First-principles data

Q: What does M11 give for a phosphorus atom occupying a sulfur lattice site (P_S) (site 1 of 5) in monoclinic Sn3PtS5Se3 (Pm) (1 in every 10 substituted) (remark: doubtful: the moment doesn't fit the electron count, so bands are partly filled on this k-mesh)?
A: The calculated width of the largest electronic gap close to EF is 0.714 eV, the calculated energy separation between the highest filled and lowest empty states is 0.000 eV, the net spin magnetic moment per cell is 0.750 Bohr magnetons and the largest on-site spin moment is 0.277 Bohr magnetons.

Task: estimate the PET-OMAD-S (machine-learned potential) result for neutral sulfur on the lead site (S_Pb) (site 1 of 3) in triclinic Pb3Cd3S5Se (P1) (supercell size: 24 atoms, reference: pure elements).
Answer: defect formation energy 1.98 eV